HISS run on YIr2P2 in P4/nmm, (100) facet, 6.1 Å thick film (remark: doubtful: it includes the strain energy of another functional's geometry) finished: surface energy σ = 1.5 J/m2
PET-OMat-S (machine-learned potential) run on Fe3Pt in R-3m, (0001) facet, 3.4 Å thick film finished: surface energy σ = 2.1 J/m2
DFT-HSE06 run on HfZr4Zn in P4/mmm, (110) facet, 8.9 Å thick film (remark: doubtful: it includes the strain energy of another functional's geometry) finished: surface energy σ = 1.6 J/m2
DFT-HSE06 run on NaAsS2 in C2/c, (001) facet, 8.2 Å thick film finished: surface energy σ = 0.1 J/m2
HISS run on BaMgO2 in P4/nmm, (100) surface, 9.8 Å film (remark: doubtful: it includes the strain energy of another functional's geometry) finished: surface energy σ = 1.0 J/m2
DFT-r2SCAN run on FrNa2P in Pmmn, (100) surface, 5.0 Å film finished: surface energy σ = 0.3 J/m2
DFT-r2SCAN run on Mn2Fe5Co in I4mm, (100) surface, 5.9 Å film (remark: doubtful) finished: surface energy σ = 2.2 J/m2
DFT-r2SCAN run on Ca2PF in Pmmn, (010) surface, 10.6 Å film finished: surface energy σ = 0.9 J/m2
PBEsol+SOC run on Ta6Mo5Co in Immm, (001) surface, 6.7 Å film (remark: doubtful: it includes the strain energy of another functional's geometry) finished: surface energy σ = 3.1 J/m2
DFT-HSE06 run on Sr2MgBi2 in Cmc21, (100) facet, 9.7 Å thick film finished: surface energy σ = 0.7 J/m2
DFT-r2SCAN run on Mn2Fe3Pd in C2/m, (010) facet, 3.5 Å thick film (remark: doubtful: it includes the strain energy of another functional's geometry) finished: surface energy σ = 1.3 J/m2
DFT-PBEsol run on Ga3BNAs3 in Cm, (010) facet, 3.7 Å thick film finished: surface energy σ = 0.3 J/m2
OFR2 run on Au3Ag7 in C2/m, (110) facet, 7.8 Å thick film (remark: doubtful: it includes the strain energy of another functional's geometry) finished: surface energy σ = 1.1 J/m2
rMS-RPBEl run on Y2PdGe in Amm2, (110) facet, 11.5 Å thick film (remark: doubtful: it includes the strain energy of another functional's geometry) finished: surface energy σ = 1.0 J/m2
SevenNet-l3i5 (machine-learned potential) run on Zr2PdAl2 in P4/mbm, (100) facet, 19.4 Å thick film finished: surface energy σ = 1.4 J/m2
MACE-MPA-0 (machine-learned potential) run on UIr2Si2 in P4/nmm, (100) facet, 4.1 Å thick film (remark: not the ground state) finished: surface energy σ = 1.6 J/m2
DFT-PBEsol run on AgInSn in F-43m, (110) facet, 9.3 Å thick film finished: surface energy σ = 0.6 J/m2
HISS run on Ba2MgAu in R3m, (11-20) surface, 14.2 Å film (remark: doubtful: it includes the strain energy of another functional's geometry) finished: surface energy σ = 0.4 J/m2
MACE-MPA-0 (machine-learned potential) run on CaRuNiGa2 in I-4m2, (100) facet, 4.1 Å thick film finished: surface energy σ = 1.1 J/m2
EAM (force field) run on Co2Ag3Cu in P3m1, (11-20) surface, 4.0 Å film finished: surface energy σ = 1.4 J/m2
SevenNet-0 (machine-learned potential) run on Cs2MnSnTe4 in Fddd, (001) surface, 19.0 Å film finished: surface energy σ = 0.1 J/m2
DFT-r2SCAN run on RhPt2Al4 in R-3m, (0001) facet, 13.7 Å thick film finished: surface energy σ = 1.5 J/m2
DFT-PBEsol run on Au3AgCu2 in P4/mmm, (110) surface, 8.0 Å film finished: surface energy σ = 1.3 J/m2
AM05 run on Sr2Ag3In6 in P-62m, (10-10) facet, 7.3 Å thick film (remark: doubtful: it includes the strain energy of another functional's geometry) finished: surface energy σ = 0.8 J/m2